Calculated properties

Crystal; Space group; Case; Method; Remark; Result
RhCo8; I4/mmm, tetragonal; -; GGA-PBEsol; -; bulk elastic modulus 239 GPa
Ba2IrAgN; P4/mmm, tetragonal; P substitutional on N, 1 of 6 replaced; GGA-PBEsol; -; DOS near E_F (about ±0.4 eV) 0.386 states/eV per atom
In4P3As; -; slab model of the (11-20) surface, approx. thickness: 10 Å, orientation: {110} (parent cubic basis), substitution: Sb for outermost As; GGA-PBEsol; -; "mean nearest-neighbor separation 2.544 Å; vertical distance between the top and bottom atoms 9.628 Å; separation between a replacement atom and the closest atom in the rest of the thin film 2.767 Å"
ScPtPd6; P4/mmm, tetragonal; neutral vacancy on the Pt sublattice, pure-element reservoirs, 32-atom supercell; vdW-DF2; doubtful: it includes the strain energy of another functional's geometry; defect formation energy 0.1 eV
half-Heusler NiMnSb; F-43m; (110) surface, 8.2 Å film; GGA-PBEsol; -; "mean nearest-neighbor separation 2.460 Å; geometric slab thickness excluding atomic radii 6.378 Å; minimum nearest-neighbour distance 2.368 Å"
Co3Cu; -; slab model of the (11-20) surface, ≈7-Å-thick layer, film plane {110} in the underlying cubic frame; r²SCAN; -; "DOS near E_F (about ±0.2 eV) 0.778 states/eV per atom; spin polarisation of the electronic states near the Fermi level -57.07 %; largest single-site spin moment (m_max) 2.074 μ_B"
ScRhPtSn; I-4m2, tetragonal; (100) face, 4.2 Å thick; r²SCAN; -; surface formation energy 1.4 J m-2
InGaAl10Sb2As10; Fmm2, orthorhombic; -; HSE; -; calculated band gap 1.5 eV
MnFe3Co; Cmmm, orthorhombic; (100) face, 7.9 Å thick; GGA-PBEsol; doubtful; "DOS near E_F (about ±0.2 eV) 1.013 states/eV per atom; spin polarisation of the electronic states near the Fermi level -15.72 %; largest single-site spin moment (m_max) 2.785 μ_B"
Y3Cu8Ga; Cm; Sc substituting for Y (next to 12 Cu, 1 Ga and 3 Y), 1 in 9; r²SCAN; -; "length of lattice vector a 8.812 Å; unit cell dimension b 5.090 Å; lattice constant c 8.889 Å; ⟨d_NN⟩ (dopant site, 16-fold coordination) 3.016 Å; per-atom volume change ΔV/V_0 -0.977 %"
Sc2Ni3Zn; P63/mmc, hexagonal; Ti substitutional on Sc, 1 of 12 replaced; GGA-PBEsol; -; energy of substitution 0.6 eV
FrRhF6; R-3, rhombohedral; S substitutional on F, 1 of 18 replaced; GGA-PBEsol; doubtful: the cell isn't fully relaxed; energy of substitution 2.9 eV
V9Mo2; C2/m, monoclinic; (110) face, 4.0 Å thick; GGA-PBEsol; -; work function φ 4.1 eV
In2AlNAs2; I-4m2, tetragonal; -; r²SCAN; -; "length of lattice vector a 3.961 Å; lattice constant c 16.65 Å; crystal density 5.347 g/cm^3; mean nearest-neighbor separation 2.344 Å; minimum nearest-neighbour distance 2.257 Å"
Co2PtNi2; -; slab model of the (10-11) surface, thickness: approx. 9 Å, indexing: ordered cell, substitution: Mn for outermost Co; HSE; -; calculated band gap 0.0 eV
LaHfAs2; R-3m; -; GGA-PBEsol; -; min. optical phonon freq. at Γ (imag. as negative) 102.4 cm^-1
CdZnO2; Pna21; -; LDA; -; calculated energy gap between occupied and unoccupied states 0.000 eV
Ga5N4As; R3m, rhombohedral; -; HSE03; -; DOS near E_F (about ±0.4 eV) 0.073 states/eV per atom
SrRh2B2N; I4/mmm, tetragonal; Ca substitutional on Sr, 1 of 5 replaced; HSE; doubtful: it includes the strain energy of another functional's geometry; energy of substitution -0.2 eV
Ca2Pt7GaSi3; I-4m2, tetragonal; Bi substitutional on Si (5-fold site), 1 of 6 replaced; HSE; -; DOS near E_F (about ±0.4 eV) 0.249 states/eV per atom
Ba6PdAg5; C2/m, monoclinic; neutral Pd interstitial, pure-element reservoirs, 36-atom supercell; vdW-DF2; doubtful: it includes the strain energy of another functional's geometry; defect formation energy 0.5 eV
Ga6P3As2Sb; Pm, monoclinic; neutral vacancy on the As sublattice (site 2 of 2), 24-atom supercell; r²SCAN; doubtful; "total spin magnetic moment of the cell 0.333 μ_B; largest single-site spin moment (m_max) 0.038 μ_B"
LaZn4; Cmcm; (110) surface, 21.3 Å film; SevenNet-l3i5 (machine-learned potential); doubtful; surface formation energy 0.7 J m-2
Zr3VS8; R-3m, rhombohedral; two-dimensional crystal, thickness of 2 layers; r²SCAN+rVV10; -; net magnetic moment μ 0.1 μB/atom
Y2BiSbO8; Cmmm, orthorhombic; -; GGA-PBEsol; -; cell volume per atom 14 Å³ per atom
Hg7Se2Te5; Cm; neutral Se vacancy (site 1 of 2), 42-atom cell, from the pure elements; HSE; doubtful: it includes the strain energy of another functional's geometry; defect formation energy 1.5 eV
Ga3AlP2Sb2; Pmm2; -; GGA-PBEsol; -; bulk elastic modulus 66 GPa
Ba2TaAs3; -; slab model of the (100) surface, thickness: approx. 13 Å, indexing: ordered cell, substitution: P for outermost As; HSEsol; -; work function φ 2.0 eV
Cu2Ga2Se3Te; C2, monoclinic; Al substitutional on Ga, 1 of 8 replaced; r²SCAN; -; "length of lattice vector a 12.63 Å; unit cell dimension b 5.712 Å; lattice constant c 5.726 Å; ⟨d_NN⟩ (dopant site, 4-fold coordination) 2.467 Å; per-atom volume change ΔV/V_0 -0.054 %"
Ti2PdSi2; P4/mbm; (100) surface, 9.3 Å film; HSE; doubtful: it includes the strain energy of another functional's geometry; surface formation energy 2.2 J m-2
RuAsSe; P21/c, monoclinic; (110) face, 8.2 Å thick; HSE; -; valence band maximum below the vacuum level 5.3 eV
CrZnSF5; P1; Ga substituting for Zn (4-fold site), 1 in 4; HSE; -; energy of substitution -0.8 eV